Calculated properties

We ran PBEsol on Mn5Fe3 [Cmmm, #65] (remark: doubtful) and found that its unit cell dimension a is 6.929 Å, its cell length b is 6.936 Å and its c-axis length is 3.469 Å.